Calculated properties

Task: estimate the HSE12s result for the (11$\bar{2}$0) surface plane of rhombohedral BaPdGe$_{2}$ in R$\bar{3}$m, No. 166 (12.8 Å thick layer).
Answer: work function 3.36 eV

Q: What does GFN1-xTB (tight binding) give for a substitutional arsenic impurity at the selenium site (site 1 of 3) in hexagonal TaW$_{3}$S$_{2}$Se$_{6}$ in P$\bar{6}$m2, No. 187 (on 1 of 18 sublattice sites)?
A: The density of states within about 0.4 eV of the Fermi level is 0.293 states/eV per atom.

Q: What does DFT-r2SCAN give for the (10$\bar{1}$0) surface plane of hexagonal Mg$_{6}$La$_{2}$Ge$_{3}$ in P$\bar{6}$2m, No. 189 (7.1 Å thick layer)?
A: The work function is 3.68 eV.

Q: What does rev-vdW-DF2 give for a sheet of SbSe in C2/m (2 layers)?
A: The cleavage energy is 0.39 J/m2.

Task: estimate the HISS result for the (100) surface plane of tetragonal Rb$_{4}$IrO$_{4}$ in I4/m, No. 87 (4.1 Å thick layer) (remark: not the ground state).
Answer: net magnetic moment 0.33 μB/atom

Task: estimate the DFT-PBEsol result for a neutral vacancy on the tungsten sublattice (next to 10 Si) in orthorhombic ordered W$_{0.6}$Mo$_{0.4}$Ge$_{0.2}$Si$_{1.8}$ in Fmm2, No. 42 (calculated in a cell of 45 atoms).
Answer: density of states within about 0.4 eV of the Fermi level 0.141 states/eV per atom

Task: estimate the DFT-PBEsol result for monoclinic ordered Sn$_{0.25}$Ge$_{0.75}$Se$_{0.375}$S$_{0.125}$Te$_{0.5}$ in Pm, No. 6.
Answer: density 6.064 g/cm³, mean distance to the nearest neighbour 2.779 Å, lattice constant a 7.095 Å, lattice constant b 4.094 Å, lattice constant c 13.90 Å and β of the conventional cell 99.80 °

Q: What does DFT-PBEsol give for cubic SrPdP in P2$_{1}$3, No. 198?
A: The formation energy is -1.03 eV/atom.

Task: estimate the DFT-HSE06 result for a substitutional bromine impurity at the oxygen site (2-fold site) in wolframite-type zinc molybdenum oxide (on 1 of 16 sublattice sites).
Answer: calculated widest gap near the Fermi level 2.261 eV, calculated gap between filled and empty levels 2.261 eV and net spin moment of the cell 1 μB
As measured, undoped ZnMoO4 (wolframite, P2/c) has a band gap of 3.22 eV.

Q: What does DFT (LDA) give for a substitutional cadmium impurity at the magnesium site in orthorhombic Mg$_{3}$La$_{4}$ in Cmmm, No. 65 (on 1 of 12 sublattice sites)?
A: The density of states within about 0.4 eV of the Fermi level is 1.339 states/eV per atom.

Task: estimate the DFT-PBEsol result for Au3Zn in P-6m2 (remark: without LO-TO splitting).
Answer: highest zone-center phonon frequency 211 cm-1

Q: What does BEEF-vdW give for monoclinic Pt$_{5}$Al in C2/m, No. 12?
A: The density of states within about 0.4 eV of the Fermi level is 0.784 states/eV per atom.